{"compound": "silicon-I", "system": "Pd_Si–H_i, charge 0, C1 symmetry, atom: the defect's H, with 1 Pd and 1 Si as neighbours", "method": "r2SCAN", "∠Pd–H–Si [°]": 92}